Simulation summary

Formula; Symmetry; Case; Theory; DOS near E_F (about ±0.2 eV) [states/eV per atom]
PtNiGe2; No. 31; (100) surface, 7.2 Å film; optB86b-vdW; 0.472